Computed values

gas-phase oxidative addition Mo(CH2CHCH2)Cp(CO) + SiH2Cl2 → MoH(CH2CHCH2)(SiHCl2)Cp(CO)
functional: ωB97X-D3(BJ)
Hirshfeld charge on the Mo in the product: 0.35 e

the gas-phase reaction MoO2Br2 + Si(O)(OSiH3)2 → MoO2(OSiBr(OSiH3)2)Br, second reactant: a molecular model of a silanone, which is an Si=O; surface modeled: silica
functional: ωB97X-D3(BJ)
Hirshfeld charge on the Mo in the product: 0.92 e
Hirshfeld charge on the Si at the reaction site in the product: 0.54 e

MoO₂Br₂ + HCHO → Mo(HCOO)(OH)Br₂ (addition, gas phase)
functional: ωB97X-D3(BJ)
Hirshfeld charge on the Mo in the product: 0.68 e
Hirshfeld charge on the C in the product: 0.20 e

bimolecular oxidative-addition reaction between Mo(CO)₅(g) and H₂O(g) producing MoH(OH)(CO)₅(g)
functional: ωB97X-D3(BJ)
Hirshfeld charge on the Mo in the product: 0.31 e